Calculated properties

compound; space group; system; method; result
hexagonal VNiSb; P63/mmc, hexagonal; -; PBEsol+SOC; "density of states within about 0.4 eV of the Fermi energy 0.980 states/eV per atom; maximum site-projected spin moment 0.917 Bohr magnetons; largest orbital moment magnitude on any atom 0.019 Bohr magnetons"
fergusonite LuNbO4; C2/c, monoclinic; +2% [010] uniaxial strain, lateral dimensions fixed; HSE06 hybrid DFT; "average distance from each atom to its closest neighbor 1.937 angstrom; shortest O–neighbor distance in the first coordination shell 1.843 angstrom; longest O bond length in the first coordination shell 1.913 angstrom"
tetragonal ZrWCoSi2; I-4m2, tetragonal; -; rMS-RPBEl; "density of states within about 0.2 eV of the Fermi energy 0.659 states/eV per atom; DOS spin polarization near EF -15.89 %; maximum site-projected spin moment 1.301 Bohr magnetons"
orthorhombic In4PAsSb2; Aem2, orthorhombic; under 2 GPa; HSE06 hybrid DFT; calculated minimum vertical band gap 0.535 eV
tetragonal TaMnPt6; P4/mmm, tetragonal; -; PBEsol+DMFT; "largest lasting magnetic moment of any d shell in the paramagnetic regime 4.081 Bohr magnetons; largest instantaneous d-shell moment m_inst 4.160 Bohr magnetons"
Nb3Si2; P4/mbm; -2% biaxial strain in the (110) plane; r2SCAN meta-GGA; out-of-plane strain normal to (110) 1.407 %
AuAg4In; Cmmm; -; HSE06 hybrid DFT; lowest zone-center optical phonon frequency (negative if imaginary) 65.37 cm^-1
hexagonal WMo2S6; P-6m2, hexagonal; -; HSE06+D3(BJ); calculated minimum vertical band gap 1.944 eV
monoclinic TiNbSi4; C2/m, monoclinic; under biaxial strain of +3% in the (001) plane; DFT-LDA; density of states within about 0.4 eV of the Fermi energy 0.458 states/eV per atom
ZrW2VC4; C2/m; -; vdW-DF2; density of states within about 0.2 eV of the Fermi energy 0.462 states/eV per atom
GdAsO4; I41/a; on the lattice of GdTaO4; DFT (PBEsol); maximum site-projected spin moment 6.897 Bohr magnetons
tetragonal AgLiCdSiS4; I-4, tetragonal; -; BLYP; calculated minimum vertical band gap 1.785 eV